Calculated properties

SrAl₂NbO₆ (I-42m, #121) / AM05 / density of electronic states g(E) within roughly 0.2 eV on either side of the Fermi level: 0.496 states/eV per atom
Ga₄N₃Sb (P3m1, #156), external pressure of 1 GPa / DFT-LDA / density of electronic states g(E) within roughly 0.2 eV on either side of the Fermi level: 0.139 states/eV per atom
Fe₂Co₄InGe (R-3m, #166) / GGA-PBEsol (remark: doubtful) / density of electronic states g(E) within roughly 0.2 eV on either side of the Fermi level: 0.405 states/eV per atom / spin polarization around the Fermi energy: -3.82 %
Rb₄VS₄ (P-43m, #215), (110) biaxial strain, ε = +2% / r2SCAN meta-GGA / density of electronic states g(E) within roughly 0.2 eV on either side of the Fermi level: 0.581 states/eV per atom / spin polarization around the Fermi energy: 100 % / maximum site-projected spin moment: 1.081 μ_B
CGeSi₆ (P3m1, #156) / GGA-PBE / density of electronic states g(E) within roughly 0.2 eV on either side of the Fermi level: 0.099 states/eV per atom
MgNi2Ga (Fm-3m) / DFT-LDA / density of electronic states g(E) within roughly 0.2 eV on either side of the Fermi level: 0.568 states/eV per atom / avg. Fermi velocity vF: 5.628 10⁵ m/s / arithmetic mean of the Voigt and Reuss shear moduli: 52.02 GPa / VRH-averaged elastic modulus E: 140.3 GPa / elastic constant C11: 176.7 GPa / elastic constant C12: 144.1 GPa
MoCrNi₂ (P4/mmm, #123), (001) biaxial strain, ε = +2.4% / LAK (remark: doubtful) / density of electronic states g(E) within roughly 0.2 eV on either side of the Fermi level: 1.065 states/eV per atom / avg. Fermi velocity vF: 3.043 10⁵ m/s
NiAgCu₂ (P2₁/m, #11), (010) biaxial strain, ε = -1% / GGA-PBEsol / density of electronic states g(E) within roughly 0.2 eV on either side of the Fermi level: 0.497 states/eV per atom / strain energy per atom: 1.873 meV atom⁻¹ / direction-averaged in-plane stress σip (positive for tension): -2.402 GPa
Zr₅Al₂C₃ (R-3m, #166), +3% strain along [11-20], no Poisson relaxation / optB88-vdW / density of electronic states g(E) within roughly 0.2 eV on either side of the Fermi level: 0.300 states/eV per atom
MoGa4 (Immm), at 8 GPa / GGA-PBEsol (remark: doubtful) / density of electronic states g(E) within roughly 0.2 eV on either side of the Fermi level: 0.188 states/eV per atom
GeSn₇ (P-43m, #215), under uniaxial strain of -0.8% in the [110] direction / PBEsol+D3(BJ) / density of electronic states g(E) within roughly 0.2 eV on either side of the Fermi level: 0.077 states/eV per atom
MnFe₂Co (C2/m, #12) / GGA-PBE / density of electronic states g(E) within roughly 0.2 eV on either side of the Fermi level: 1.024 states/eV per atom / spin polarization around the Fermi energy: 35.34 % / maximum site-projected spin moment: 2.446 μ_B
Fe₃GaN (Pm-3m, #221) / r2SCAN meta-GGA / density of electronic states g(E) within roughly 0.2 eV on either side of the Fermi level: 0.725 states/eV per atom
Ta₂Nb₂AsP₃ (C2, #5), under uniaxial strain of +2% in the [100] direction / r2SCAN meta-GGA (remark: doubtful) / density of electronic states g(E) within roughly 0.2 eV on either side of the Fermi level: 0.091 states/eV per atom
GeSi₃C₃Sn (Cm, #8), (100) biaxial strain, ε = -0.5% / PBE+D3(BJ) / density of electronic states g(E) within roughly 0.2 eV on either side of the Fermi level: 0.101 states/eV per atom
Mn4N (Pm-3m) / GGA-PBE (remark: doubtful) / density of electronic states g(E) within roughly 0.2 eV on either side of the Fermi level: 0.929 states/eV per atom / spin polarization around the Fermi energy: 59.57 % / maximum site-projected spin moment: 3.019 μ_B [experiment: ordered moment 3.85 μB (ε, for Mn, 77 K, corner site Mn I (0,0,0), neutron diffraction)]
Fe₄SeTe₃ (P-6m2, #187) / r2SCAN meta-GGA / density of electronic states g(E) within roughly 0.2 eV on either side of the Fermi level: 0.766 states/eV per atom / spin polarization around the Fermi energy: -42.47 % / maximum site-projected spin moment: 2.579 μ_B
PdPtGaAl (P4mm, #99), at the lattice parameters of PdNiGaAl / LAK / density of electronic states g(E) within roughly 0.2 eV on either side of the Fermi level: 0.303 states/eV per atom / avg. Fermi velocity vF: 9.758 10⁵ m/s
VSn₂S₅Se (P3m1, #156), under uniaxial strain of -2.4% in the [1-100] direction / rev-vdW-DF2 / density of electronic states g(E) within roughly 0.2 eV on either side of the Fermi level: 0.217 states/eV per atom / spin polarization around the Fermi energy: 89.92 % / maximum site-projected spin moment: 1.153 μ_B / strain energy per atom: 4.372 meV atom⁻¹ / uniaxial tensile stress (negative in compression): -2.661 GPa
IrMn (P4/mmm, #123) / DFT-LDA / density of electronic states g(E) within roughly 0.2 eV on either side of the Fermi level: 1.184 states/eV per atom / avg. Fermi velocity vF: 4.390 10⁵ m/s / spin polarization around the Fermi energy: -1.83 %
AuAlSe2 (P3m1), on the lattice of AuGaSe2 / r2SCAN meta-GGA / density of electronic states g(E) within roughly 0.2 eV on either side of the Fermi level: 0.159 states/eV per atom / avg. Fermi velocity vF: 3.529 10⁵ m/s
Ga₂Ni₂Sn (P4/mbm, #127) / GGA-PBE / density of electronic states g(E) within roughly 0.2 eV on either side of the Fermi level: 0.436 states/eV per atom
tetragonal NbRu / GGA-PBE / density of electronic states g(E) within roughly 0.2 eV on either side of the Fermi level: 1.202 states/eV per atom / avg. Fermi velocity vF: 4.504 10⁵ m/s
HgZn2Se3 (Immm), at 2.5 GPa / GGA-PBE / density of electronic states g(E) within roughly 0.2 eV on either side of the Fermi level: 0.363 states/eV per atom